Simulation summary

perovskite SrZrO3 with 1 Sc for Zr and 1 Ta for Zr in 8 formula units, lowest arrangement found, stress-free, space group P-1 by DFT (PBEsol) (remark: not checked against measurements; its force constants are noisier than usual) -> lowest Γ-point optical phonon frequency (40-atom cell, no LO-TO splitting) 69 cm-1, highest long-wavelength optical phonon frequency (40-atom cell, no longitudinal-transverse splitting) 797 cm-1
rutile TiO2 with 1 Y for Ti and 1 interstitial Li in 16 formula units, lowest arrangement found, stress-free, space group P1 by DFT (PBEsol) (remark: not checked against measurements; the rutile cell can't hold a distortion that may lower it) -> lowest Γ-point optical phonon frequency (49-atom cell, no LO-TO splitting) 60 cm-1, highest long-wavelength optical phonon frequency (49-atom cell, no longitudinal-transverse splitting) 802 cm-1